DFT results

Task: estimate the optB86b-vdW result for a sheet of trigonal InGaSe2 in P3m1, no. 156 (1 layer) (remark: doubtful).
Answer: ionization energy 6.20 eV

Q: What does DFT-PBEsol give for rhombohedral Hg2STe (11-20) in R3m, no. 160 (4.4 Å film)?
A: The ionization energy is 5.26 eV.